Computed values

Bi at the Σ9 (221)[1-10] symmetric tilt grain boundary in fcc Cu, one solute atom per 0.77 nm² by RPBE (remark: the same calculation in r2SCAN missed its lab check) -> min E_seg vs. substitutional solute in bulk Cu (E_seg < 0: segregation favored) -0.55 eV